Calculated properties

Crystal & Space group & Functional & Result \\
\hline
Hf$_3$Ti$_2$Ge$_3$ & P6$_3$/mcm & r²SCAN & volume 17.6 Å³/atom \\
Y$_4$SiAsSe$_2$ & P2/m & r²SCAN & resistivity times mean free path along worst axis 28.2 ×10⁻¹⁶ Ω m² \\
HfPt$_6$Cu$_5$ & Cmmm & r²SCAN & resistivity times mean free path along worst axis 14.5 ×10⁻¹⁶ Ω m² \\
Ba$_5$Ag$_4$Zn & P4/mmm & r²SCAN & resistivity times mean free path along worst axis 19.9 ×10⁻¹⁶ Ω m² \\
KCoTaS$_3$ & P2$_1$/m & r²SCAN & states at the Fermi level per eV per atom of its element (Co 3d) 0.36; states at the Fermi level per eV per atom of its element (Ta 5d) 0.44; states at the Fermi level per eV per atom of its element (S 3p) 0.040 \\
LiBi & P4/mmm & r²SCAN & permittivity at 633 nm (ε1) -16; permittivity at 633 nm (ε2) 1.6 \\
Ba$_4$NiSbO$_8$ & Cmmm & r2SCAN+U & electron effective mass 5.00 m_e \\
La$_2$ScPt$_4$Ge$_3$ & P$\bar{4}$m2 & r²SCAN & absorption of a small sphere in water (400 to 700 nm) 16 μm²/μm³; absorption of a small sphere in water (700 to 1350 nm) 8.8 μm²/μm³ \\